Within DFT (r2SCAN), Nb8Pt [I4/mmm] is found to have a smallest niobium–niobium separation d<sub>min</sub> of 2.83 Å and a nearest-neighbour bond length d(Nb–Pt) of 2.84 Å.
Within DFT (r2SCAN), Ta2V4Zn3N3 [C2/c] is found to have a nearest-neighbour bond length d(V–N) of 1.94 Å, a nearest-neighbour bond length d(Ta–N) of 2.19 Å and a smallest zinc–zinc separation d<sub>min</sub> of 2.54 Å.